## adsorbate-free Ru (0001) facet, surface Ru atom (bonded to 9 Ru, and to Cl and W of the adsorbate; 0.1 Å above the adsorbate-free surface's top heavy atom; one of 2 alike) beside reacted WCl6 (split into Cl4W (on Ru) and 2 × Cl (on Ru)), coverage 0.99 × 10¹⁴ cm⁻²
r2SCAN ΔSCF on r2SCAN+rVV10 geometries results
remark: its lab check passed, but had no case like this; other products may be lower
BE(Ru 3d5/2) relative to the Fermi edge with single-line experimental calibration: 279.73 eV
XPS chemical shift of Ru 3d5/2 from the substrate component: -0.26 eV
Ru 3d5/2 initial-state shift vs. the substrate line: -0.24 eV
ΔBE_final(Ru 3d5/2) vs. substrate peak: -0.02 eV

## bare RuAl(110), surface Ru atom (bonded to 6 Al and 4 Ru, and to Mg of the adsorbate; level with the adsorbate-free surface's top heavy atom; one of 2 alike) beside intact adsorbed MgCp2, coverage 1.00 per nm²
RPBE ΔSCF on r2SCAN+rVV10 geometries results
remark: its lab check passed, but had no case like this; partly dissociated, with a bond stretched by over 18%; its calibration, in a metal, may not carry over; at best metastable, as a reacted form is lower
BE(Ru 3d5/2) relative to the Fermi edge with single-line experimental calibration: 278.59 eV

## CH$_{3}$–Si(111) with 100% coverage of the atop sites, Ru atom (in HO2Ru; bonded to H and 2 O, and to C of the surface) of reacted RuO4 (split into HORu (with H from the slab, on C) and 3 × O (on Si)), coverage 0.87 × 10¹⁴ cm⁻²
HSE06 ΔSCF on r2SCAN+rVV10 geometries results
remark: its lab check passed, but had no case like this; its calibration, in a metal, may not carry over; other products may be lower; less sure, as electrons probably drifted into a level that the hole pulls down; less sure for a transition metal in a compound
Ru 3d5/2 core ionization energy (relative to the vacuum level of the surface with no adsorbate, calibrated using one experimental peak): 285.49 eV

## bare W(110), Ru atom (in C8H10O2Ru; bonded to 6 C, and to 2 W of the surface) of the adsorbed product of the step Ru(dmbd)(CO)3 → Ru(dmbd)(CO)2* + CO* (dmbd = 2,3-dimethylbutadiene), coverage 0.88 per nm²
PBEsol ΔSCF on r2SCAN+rVV10 geometries results
remark: its lab check passed, but had no case like this; its calibration, in a metal, may not carry over; the product may have lower forms; less sure for a transition metal in a compound
BE(Ru 3d5/2) relative to the Fermi edge with single-line experimental calibration: 280.23 eV